When MgHg2ZnTe4 (space group P3m1) (+2.25% [11-20]/[0001] shear strain) is calculated with DFT-r2SCAN, the calculated band-gap energy is 0.5 eV.

When Cu2CdCl4 (space group P-42m) (in the Cu2ZnCl4 lattice) is calculated with GFN1-xTB (tight binding), the calculated band-gap energy is 2.5 eV.